At the LDA level, Al5S6 (C2/m) (remark: doubtful: it includes the strain energy of another functional's geometry) shows a ΔH<sub>f</sub> of -0.96 eV/atom.